Calculated properties

RuSi [Pm-3m, cubic], interstitial argon diffusion, stable configuration: substitutional Ar plus the Si it ejects, evaluated at the highest-energy saddle for three-dimensional diffusion, 2 Si and 4 Ru around Ar, host Si shifted out of lattice positions / DFT (r2SCAN) / QTAIM atomic charge q(Ar): -0.38 e / V_Bader(Ar): 12.6 Å³